At the a collision-limit estimate on r²SCAN-D4//PBE0-D3(BJ) level, the gas-phase reaction RhCp(C2H4)2 → RhCp(C2H4) + C2H4 (remark: not checked against measurements) shows a maximum possible log10 k∞ at 200 °C, k∞ in s⁻¹ of -1.7, a maximum possible log10 k∞ at 300 °C, k∞ in s⁻¹ of 1.7 and a maximum possible log10 k∞ at 400 °C, k∞ in s⁻¹ of 4.1.
At the HSE06 on r²SCAN geometries level, an ordered alloy formed by replacing 1 out of every 2 Si atoms with Ge in Si (Fd-3m) (F-43m SiGe cell, zero net charge, [111] tensile loading, transverse and shear stresses relaxed) (remark: on a coarse k-mesh that may miss the band edges) shows a HOMO–LUMO gap at the maximum r2SCAN stress (zero if the dopant introduces carriers) of 0.00 eV.
At the DFT (r2SCAN) level, an O atom (bonded to 1 In, 1 Ga and 1 Zn; 3.47 Å from the defect) at an O vacancy (charge 0; the missing O was bonded to 1 In, 1 Ga and 1 Zn; nearest metals Ga at 1.5 Å, In at 1.9 Å, Zn at 2.2 Å, Ga at 3.3 Å and Ga at 3.4 Å) in InGaZnO4 (amorphous, low density, 4.75 g/cm³) (remark: such values missed their lab check; a learned potential made the glass) shows a C_Q(¹⁷O) of 3.90 MHz and a quadrupolar asymmetry of 0.35.
At the r²SCAN on r²SCAN+rVV10 geometries level, a substrate-free ultrathin film of anatase-type TiO2 (parent space group I41/amd, (100) orientation, 8 cation layers) (2 by 1 cell, each surface having taken up 2 H2O for every 72 Å²) (remark: not checked against measurements; these methods wrongly put other TiO2 phases below rutile) shows an energy relative to bulk rutile (P42/mnm) and isolated H2O at 0 K of 63.2 meV per cation and a total energy of the uncleaved crystal relative to that of bulk rutile (space group P42/mnm) of -42.5 meV per cation.
At the HSE06 at r²SCAN's lattice level, the C-F pair (C_O–F_O) in baddeleyite-type HfO2 (charge +2, at a 3-fold site of O, C1 symmetry, local vibrational mode: the only one, mainly a stretch of O-C) (remark: its lab check passed, but had no case like this) shows a harmonic vibrational wavenumber of 949 cm-1.
At the HSE06 on r²SCAN geometries level, an O atom (bonded to 2 Ga and 1 Zn at 1.81 to 2.02 Å) in amorphous mixed oxide of indium, gallium and zinc in the atomic proportions 1:3:2 (quenched structure 4, no defects) (remark: such values missed their lab check; a learned potential made the glass) shows a C_Q(¹⁷O) of 5.80 MHz.
According to HSE06 ΔSCF on r²SCAN+rVV10 geometries, an F atom (bonded to B; F-B 1.37 Å; one of 2 alike) of intact adsorbed BF3 on OH-terminated α-cristobalite SiO2(101) bearing 4.9 single Si–OH groups per square nanometer (surface coverage 0.61 nm⁻²) (remark: not checked against measurements) has a F 1s binding energy shift relative to F bonded to B in gas-phase BF3 of -2.52 eV.
At the rev-vdW-DF2 level, the reaction TiF2* → TiF* + F* on Al-terminated γ-TiAl(110) shows a breaking Ti-F bond distance at the TS of 3.13 Å, a TS imaginary mode frequency with a frozen slab (absolute value) of 146 cm-1, a net Bader charge of the adsorbate at the transition state of -1.08 e and a ZPE(TS) − ZPE(reactant state) of -0.02 eV.